DFT results

barium orthostannate (Ba2SnO4) (No. 139), (0 0 1) face, 13.4 Å film | PBE | average nearest-neighbor distance: 2.285 angstrom | distance between the top and bottom atomic planes of the slab: 10.87 angstrom | minimum distance between any two atoms: 2.067 angstrom
SnCdSSe (R3m), sheet, 1 layer | rVV10 | average nearest-neighbor distance: 2.636 angstrom | thickness between the outermost atoms: 5.066 angstrom | lattice constant a: 4.177 angstrom
Ta2TiC3(0 0 1) (No. 71), 18.8 Å film | PBE | average nearest-neighbor distance: 2.181 angstrom | distance between the top and bottom atomic planes of the slab: 17.25 angstrom | minimum distance between any two atoms: 2.089 angstrom
In2AlSb3(11-20) (No. 156), 9.0 Å film | LDA | average nearest-neighbor distance: 2.703 angstrom | distance between the top and bottom atomic planes of the slab: 7.514 angstrom | minimum distance between any two atoms: 2.624 angstrom
MnCoAlSi (F-43m), (110) surface, 7.9 Å film | PBEsol (remark: doubtful) | average nearest-neighbor distance: 2.381 angstrom | distance between the top and bottom atomic planes of the slab: 6.368 angstrom | minimum distance between any two atoms: 2.350 angstrom
Fe, (111) film, about 8 Å thick, with Co for the outermost Fe | PBEsol (remark: doubtful) | average nearest-neighbor distance: 2.407 angstrom | thickness between the outermost atoms: 6.095 angstrom | shortest interatomic distance between a substituted site and the remainder of the film: 2.443 angstrom
Ta2NbC3(1 1 0) (No. 139), 9.0 Å film | PBE | average nearest-neighbor distance: 2.140 angstrom | distance between the top and bottom atomic planes of the slab: 6.842 angstrom | minimum distance between any two atoms: 2.053 angstrom
AuCuSn2 (Pnnm), (010) surface, 3.6 Å film | LDA | average nearest-neighbor distance: 2.603 angstrom | distance between the top and bottom atomic planes of the slab: 1.806 angstrom | minimum distance between any two atoms: 2.593 angstrom
orthorhombic calcium titanium oxide(0 0 1) (No. 62), 5.3 Å film | PBEsol | average nearest-neighbor distance: 1.931 angstrom | distance between the top and bottom atomic planes of the slab: 4.475 angstrom | minimum distance between any two atoms: 1.768 angstrom
iron trigallide (FeGa3) (No. 136), (0 0 1) face, 9.7 Å film | PBEsol (remark: doubtful) | average nearest-neighbor distance: 2.379 angstrom | distance between the top and bottom atomic planes of the slab: 9.455 angstrom | minimum distance between any two atoms: 2.312 angstrom
Ga5P2As3 (Imm2), (100) surface, 3.9 Å film | PBEsol | average nearest-neighbor distance: 2.332 angstrom | distance between the top and bottom atomic planes of the slab: 2.790 angstrom | minimum distance between any two atoms: 2.288 angstrom
CaZrSi2, (010) film, about 8 Å thick (on the ordered crystal's own axes), with Mg for the outermost Ca | PBE | average nearest-neighbor distance: 2.613 angstrom | thickness between the outermost atoms: 6.486 angstrom | shortest interatomic distance between a substituted site and the remainder of the film: 2.838 angstrom
In2AsSb (P3m1), (11-20) surface, 4.5 Å film | PBE | average nearest-neighbor distance: 2.677 angstrom | distance between the top and bottom atomic planes of the slab: 3.123 angstrom | minimum distance between any two atoms: 2.627 angstrom
CdInAlO4(11-20) (No. 160), 6.7 Å film | PBE | average nearest-neighbor distance: 1.977 angstrom | distance between the top and bottom atomic planes of the slab: 5.763 angstrom | minimum distance between any two atoms: 1.789 angstrom
AlCu(11-20) (No. 187), 5.6 Å film | PBE | average nearest-neighbor distance: 2.474 angstrom | distance between the top and bottom atomic planes of the slab: 4.113 angstrom | minimum distance between any two atoms: 2.461 angstrom
Bi3SbSeTe5 (Cm), (010) surface, 6.5 Å film | PBEsol | average nearest-neighbor distance: 2.837 angstrom | distance between the top and bottom atomic planes of the slab: 5.870 angstrom | minimum distance between any two atoms: 2.543 angstrom